Calculated properties

* Nb3Ag2O7F3 (No. 4), (100) surface: r²SCAN ionisation energy I at the semilocal level 8.57 eV, χ (semilocal DFT) 6.05 eV
* SnIn6Pb11Te12I6 (No. 8), (20-1) surface: r2SCAN+rVV10 surface energy σ 0.29 J m⁻²